DFT results

Calculations on an adsorbed Ni6 cluster on an α-cristobalite SiO2(101) slab with areal densities of 2.4 nm⁻² for OSi(CH3)3 and 2.4 nm⁻² for OH (unreacted with the surface) with rev-vdW-DF2 (remark: the same calculation in r2SCAN+rVV10 missed its lab check; may include a change of the surface itself; an atom lies within the surface; rests on an intact structure that is metastable against reacting with the surface; the flat form may be barely stable, or a saddle; the flat form isn't level) yield an energy of the heaped or upright form less the flat-lying form of -1.11 eV.
Calculations on a 3-atom Sn cluster on bare ZrN(100) (unreacted with the surface) with RPBE (remark: the same calculation in r2SCAN+rVV10 missed its lab check; the program warned about an electronic state) yield an energy of the heaped or upright form less the flat-lying form of 0.24 eV.
Calculations on a 5-atom rhenium nucleus on the surface of monolayer MoTe2 (unreacted with the surface) with r2SCAN+rVV10 (remark: this method missed its lab check; rests on an intact structure that is metastable against reacting with the surface; the program warned about an electronic state; the flat form isn't level) yield an energy of the heaped or upright form less the flat-lying form of -1.83 eV.
With PBEsol, we obtain for the clean distorted cubic TaN(100) surface with an adsorbed Zn_4 cluster (unreacted with the surface) (remark: the same calculation in r2SCAN+rVV10 missed its lab check; a soft, vacancy-free slab, unlike the real crystal) an energy of the heaped or upright form less the flat-lying form of 0.49 eV.
Calculations on a 6-atom cobalt cluster supported on β-Si3N4(10-10) bearing 4.5 NH2 and 4.5 NH per square nanometre (unreacted with the surface) with rev-vdW-DF2 (remark: the same calculation in r2SCAN+rVV10 missed its lab check; may include a change of the surface itself; an atom lies within the surface; the flat form isn't level) yield an energy of the heaped or upright form less the flat-lying form of -1.47 eV.
Calculations on a cluster of 4 Zn atoms on Mo(110) precovered with 0.5 ML of O at threefold sites in a (2×1) pattern (unreacted with the surface) with RPBE (remark: the same calculation in r2SCAN+rVV10 missed its lab check; a larger cell may hold a lower, longer shape; rests on an intact structure that is metastable against reacting with the surface; the flat form isn't level) yield an energy of the heaped or upright form less the flat-lying form of 0.10 eV.
With RPBE, we obtain for a cluster of 4 Sn atoms on the bare TaC(100) surface (unreacted with the surface) (remark: the same calculation in r2SCAN+rVV10 missed its lab check) an energy of the heaped or upright form less the flat-lying form of 0.49 eV.
With r2SCAN+rVV10, we obtain for a 4-atom Pd cluster on hydroxylated monoclinic HfO2(-111), with 2.3 terminal OH and 2.3 bridging OH per nm² (unreacted with the surface) (remark: this method missed its lab check; may include a change of the surface itself) an energy of the heaped or upright form less the flat-lying form of -0.56 eV.
With r2SCAN+rVV10, we obtain for a cluster of 2 Re atoms on the bare GaN(10-10) surface (unreacted with the surface) (remark: this method missed its lab check; rests on an intact structure that is metastable against reacting with the surface) an energy of the heaped or upright form less the flat-lying form of 1.38 eV.
With r2SCAN+rVV10, we obtain for a 2-atom Co cluster on bare monoclinic WO3(001) (unreacted with the surface) (remark: this method missed its lab check; an atom lies within the surface) an energy of the heaped or upright form less the flat-lying form of 0.15 eV.
Calculations on a cluster of 3 Ag atoms on the bare RuAl(110) surface (unreacted with the surface) with r2SCAN+rVV10 (remark: this method missed its lab check; the program warned about an electronic state; the slab's magnetism may be an artefact) yield an energy of the heaped or upright form less the flat-lying form of 1.25 eV.
Calculations on Fe_5 cluster adsorbed on Co(0001) (unreacted with the surface) with RPBE (remark: the same calculation in r2SCAN+rVV10 missed its lab check) yield an energy of the heaped or upright form less the flat-lying form of 0.73 eV.
Calculations on a cluster of 4 Mg atoms on the bare GaAs(110) surface (unreacted with the surface) with HSE06+D3(BJ)//r2SCAN+rVV10 (remark: the same calculation in r2SCAN+rVV10 missed its lab check; a larger cell may hold a lower, longer shape; the heaped form may be barely stable, or a saddle; the flat form isn't level) yield an energy of the heaped or upright form less the flat-lying form of 1.59 eV.
Calculations on Zn_6 on β-Mo2N-structured tetragonal W2N(001), bare surface (unreacted with the surface) with RPBE (remark: the same calculation in r2SCAN+rVV10 missed its lab check; the surface is metastable, as it has a lower form) yield an energy of the heaped or upright form less the flat-lying form of 0.66 eV.
Calculations on a 5-atom Ni cluster on CH3-terminated Si(111), with one CH3 per top-layer Si atom (unreacted with the surface) with PBEsol (remark: the same calculation in r2SCAN+rVV10 missed its lab check; an atom lies within the surface; the lowest form lies wholly beneath the top layer; a larger cell may hold a lower, longer shape; the flat form isn't level) yield an energy of the heaped or upright form less the flat-lying form of -0.20 eV.